DFT results

Task: estimate the BLYP result for a slab model of the (110) surface of VIrCuGa (≈10-Å-thick layer).
Answer: E_vac − EF 4.19 eV

Q: What does HSEsol+SOC give for a slab model of the (100) surface of HfGeTe (≈10-Å-thick layer)?
A: The E_vac − EF is 4.53 eV.

Q: What does DFT-LDA give for tetragonal Rh2ZnGe(110) (P4/mmm) (4.2 Å thin film)?
A: The E_vac − EF is 5.06 eV.

Q: What does WC give for orthorhombic CaPtAl(100) (Pnma) (3.5 Å thin film)?
A: The E_vac − EF is 3.21 eV.

Task: estimate the HSE result for I substituting for Se (site 2 of 3) in a sheet of Mo2Se3Te (1 in 18) (remark: doubtful).
Answer: E_vac − EF 4.41 eV

Task: estimate the r2SCAN+SOC result for monoclinic Y6GeTe3Se2(010) (C2/m) (18.6 Å thin film).
Answer: E_vac − EF 2.72 eV

Task: estimate the r²SCAN result for the (110) surface of Ir8Cu (I4/mmm) (11.4 Å film).
Answer: E_vac − EF 5.64 eV

Task: estimate the GGA-PBEsol result for the (110) surface of TiPd (P4/mmm) (3.9 Å film).
Answer: E_vac − EF 4.02 eV

Q: What does HSE give for the (110) surface of MnRhCoGa (F-43m) (8.2 Å film) (remark: doubtful)?
A: The E_vac − EF is 4.52 eV.

Q: What does r2SCAN+rVV10 give for the (001) surface of Ni2B (Pnma) (9.3 Å film)?
A: The E_vac − EF is 4.95 eV.

Task: estimate the r²SCAN result for the (101) surface of Zr4CoPd (P4/mcc) (8.2 Å film).
Answer: E_vac − EF 3.50 eV

Task: estimate the HSE result for a (010) film of ScHfAu4 (about 9 Å thick ({100} on the underlying tetragonal axes)).
Answer: E_vac − EF 4.12 eV